Computed values

Within r2SCAN, AgSrP (P6₃/mmc, No. 194) is found to have a minimum silver–phosphorus bond distance d_min of 2.54 Å and a minimum strontium–silver bond distance d_min of 3.29 Å.

The (10-11) surface of GeP3 (R-3m) (ending in GeP over 2 P) was studied in r2SCAN, where its out-of-plane displacement of outer germanium atoms (positive away from the slab centre) equals -0.40 Å and its out-of-plane displacement of outer phosphorus atoms (positive away from the slab centre) equals -0.22 Å.